With r2SCAN meta-GGA, we obtain for SrCoIrAs2 [I-4m2] an average net Bader charge per Sr atom of 1.44 e, an average net Bader charge per Co atom of 0.25 e, an average net Bader charge per Ir atom of -0.71 e and an average net Bader charge per As atom of -0.49 e.
Calculations on CaCu6In6 [Immm] with r2SCAN meta-GGA yield an average net Bader charge per Ca atom of 1.31 e, an average net Bader charge per Cu atom of -0.26 e and an average net Bader charge per In atom of 0.04 e.
With r2SCAN meta-GGA, we obtain for tetragonal Ca$_{2}$MgNSb [P4/mmm, no. 123] an average net Bader charge per Ca atom of 1.39 e, an average net Bader charge per Mg atom of 1.60 e, an average net Bader charge per Sb atom of -2.14 e and an average net Bader charge per N atom of -2.24 e.
With r2SCAN meta-GGA, we obtain for tetragonal CuTi$_{4}$Zn$_{5}$ [P4/mmm, no. 123] an average net Bader charge per Ti atom of 1.00 e, an average net Bader charge per Cu atom of -0.20 e and an average net Bader charge per Zn atom of -0.76 e.
With r2SCAN meta-GGA, we obtain for rhombohedral B$_{2}$CsF$_{8}$K [R-3m, no. 166] an average net Bader charge per Cs atom of 0.96 e, an average net Bader charge per K atom of 0.92 e, an average net Bader charge per B atom of 2.52 e and an average net Bader charge per F atom of -0.86 e.
With r2SCAN meta-GGA, we obtain for tetragonal CuLaMgSn$_{2}$ [I-4m2, no. 119] an average net Bader charge per La atom of 1.46 e, an average net Bader charge per Mg atom of 1.53 e, an average net Bader charge per Cu atom of -0.37 e and an average net Bader charge per Sn atom of -1.30 e.
Calculations on tetragonal AuMn [P4/mmm, no. 123] with r2SCAN meta-GGA yield an average net Bader charge per Mn atom of 0.97 e and an average net Bader charge per Au atom of -0.97 e.
With r2SCAN meta-GGA, we obtain for hexagonal MgPRh [P-62m, no. 189] an average net Bader charge per Mg atom of 1.67 e, an average net Bader charge per Rh atom of -0.54 e and an average net Bader charge per P atom of -1.13 e.